compound  symmetry  case  theory  remark  result
A15 Nb3Pt  -  substitutional Mn impurity at the Pt site, 1 in 8  r2SCAN meta-GGA  -  density of states N(E) averaged over approximately EF ± 0.4 eV 0.947 states/eV per atom
ordered Hf0.5Zr0.5Ge  R-3m  neutral antisite Zr on the Hf sublattice, 28-atom cell, from the pure elements  r²SCAN+SOC  doubtful: it includes the strain energy of another functional's geometry  E_f -0.35 eV
La4HfAs5(100) slab  I4  9.4 Å film  HSE06 hybrid DFT  doubtful  density of states N(E) averaged over approximately EF ± 0.2 eV 0.306 states/eV per atom
HgZn3S3Se  R3m  neutral antisite Hg on the S sublattice (site 3 of 3), 32-atom cell, from the pure elements  rev-vdW-DF2  doubtful: it includes the strain energy of another functional's geometry  E_f 2.87 eV